{"formula": "clean TiN (100) facet", "case": "reaction MoCl5 → MoCl4* + Cl* at a full inhibitor layer of p-toluidine (bound by toluidine → C7H8N* + ½ H2; 5.6 per nm²), 1.78 nm² cell, gas at 10 Pa", "xc": "transition-state theory on rev-vdW-DF2//r2SCAN+rVV10", "remark": "not checked against measurements; from a constrained structure, not a true saddle; the adsorbed precursor is ionized, so this holds only at about one per cell; the top may be a constrained point on the way into the layer; with estimated vibrations", "Arrhenius activation energy Ea with the adsorbed state as initial state, T = 400 °C [eV]": 7.17, "lg(k/s⁻¹) for the reaction starting from the adsorbed state, 400 °C": -42.9}
{"formula": "hydroxylated m-HfO₂(1̄11) (2.3 terminal OH/nm², 2.3 bridging OH/nm²)", "case": "reaction O-H* + RuO4 → O-RuO3(OH)*, 1.31 nm² cell, gas at 10 Pa", "xc": "transition-state theory on rev-vdW-DF2//r2SCAN+rVV10", "remark": "this method missed its lab check on sticking probabilities; a lower path may exist; the adsorbed and transition states count from slightly different forms of the surface; the reference surface relaxed to a lower form; the surface rearranged as it relaxed", "Arrhenius activation energy Ea with the adsorbed state as initial state, T = 250 °C [eV]": 1.01, "lg(k/s⁻¹) for the reaction starting from the adsorbed state, 250 °C": 3.4, "log10 of forward reaction events per site per second at 250 °C, disregarding the reverse reaction": -0.8}